DFT results

r2SCAN+rVV10 run on isolated slab with 5 metal-atom layers built from bulk P21/c ZrO2 in the (111) orientation, 49 Å² surface cell, 4 HF added to each of the top and bottom faces (remark: not checked against measurements) finished: mean bond length of H2O bound to 1 cation (at the surface) = 2.20 Å, mean Bader charge of H2O bound to 1 cation (at the surface) = 0.05 e
r2SCAN+rVV10 run on a free-standing (101) film of 8 cation layers cut from polar orthorhombic (Pca21) HfO2, polar axis c, with 2 H2O taken up on each face and 1 × (H⁺ taken off on the positive face and H⁺ added on the negative face) per 36 Å² cell (remark: not checked against measurements) finished: mean bond length of H2O bound to 1 cation (at the polarization's negative face) = 2.25 Å, mean Bader charge of H2O bound to 1 cation (at the polarization's negative face) = 0.02 e